LDA predicts that TaAs (space group I41md) has an atomic volume of 16.6 A^3/atom.

MACE-MPA-0 (machine-learned potential) predicts that Cu3 Nb1 Ti2 (space group P-6m2, no. 187) (remark: doubtful: the cell is unstable against strain in DFT) has a C11 of 128.7 GPa, a C12 of 164.9 GPa, a C13 of 81.71 GPa, a C33 of 192.3 GPa and a C44 of 23.90 GPa.